Computed values

[r2SCAN meta-GGA] Sc3IrGa3 in C2/m, no. 12: unscreened free-electron (Drude) plasma energy = 3.07 eV, lowest bare plasma energy over all polarisations = 1.57 eV, energy of the lowest plasmon mode = 14.55 eV, negative of the ratio of the real to the imaginary part of the permittivity at 633 nm = 0.06, solar-weighted absorptance of an optically thick sample = 44 %, daylight transmittance of a 10 nm film = 30 %